Calculated properties

Within r²SCAN, Cu$_{3}$Li (Pm$\bar{3}$m, No. 221) (with the lattice vectors of AuCu$_{3}$) is found to have an incompressibility of 54 GPa.
Within HSE, AgO$_{4}$Re (I4$_{1}$cd, No. 110) (remark: doubtful: it relaxed to a cell whose proportions differ from the given one's by over 8%) is found to have an incompressibility of 22 GPa. Experimentally, AgO4Re (I41/a) has a bulk modulus of 31 GPa.
Co$_{3}$Ni$_{2}$Ru (Amm2, No. 38) was studied in PET-OMat-S (machine-learned potential), where its incompressibility equals 181 GPa.
Br$_{6}$CdNi$_{2}$ (P$\bar{3}$1m, No. 162) was studied in r2SCAN+rVV10, where its incompressibility equals 26 GPa.
Within PET-OMat-S (machine-learned potential), B$_{4}$HfN$_{4}$Ti$_{7}$ (Cm, No. 8) is found to have an incompressibility of 219 GPa.
Within GGA-PBEsol, KLaTi2O6 (Fm-3m) is found to have an incompressibility of 193 GPa.
Within PET-OMat-S (machine-learned potential), CaHfN2 (Imma) (P-1 order) is found to have an incompressibility of 173 GPa.
Within SevenNet-0 (machine-learned potential), CSi$_{5}$Sn$_{2}$ (Cmm2, No. 35) is found to have an incompressibility of 79 GPa.
Al$_{2}$Co$_{3}$Pt$_{3}$ (Pmmm, No. 47) was studied in PET-OMat-S (machine-learned potential), where its incompressibility equals 176 GPa.
Cr$_{2}$NiO$_{6}$Ti (R3, No. 146) was studied in r²SCAN, where its incompressibility equals 223 GPa.
Within HSE, Cr2SnC (R3m) is found to have an incompressibility of 102 GPa.
Au$_{2}$Ca$_{2}$Mg (Immm, No. 71) was studied in r²SCAN, where its incompressibility equals 54 GPa.